DFT results

According to PET-MAD-S 1.6 (machine-learned potential), Sn3Se2Te (C2/c, #15) has a shear modulus (Hill average) of 22.11 GPa, a Young's modulus (Hill average) of 56.37 GPa, a Poisson's ratio (Hill average) of 0.275, a longitudinal speed of sound in a polycrystal of 3.421 km/s, a transverse speed of sound in a polycrystal of 1.906 km/s and an elastic Debye temperature of 205.3 K.
According to r²SCAN, BaCuIn3 (I-4m2, #119) (remark: without LO-TO splitting) has a top optical phonon of 165 cm⁻¹.